{"compound": "KBe2F5", "space_group": "No. 150", "method": "r2SCAN+rVV10", "crystallographic density D_x [g/cm^3]": 2.54, "formation energy with respect to competing phases [meV atom⁻¹]": 5, "E_coh per atom [eV/atom]": 5.09}